DFT results

We ran vdW-DF3-opt1 on V3Mo2 (I4/mmm) (on the lattice of Ti3Mo2) and found that its density of electronic states g(E) within roughly 0.2 eV on either side of the Fermi level is 1.126 states/eV per atom.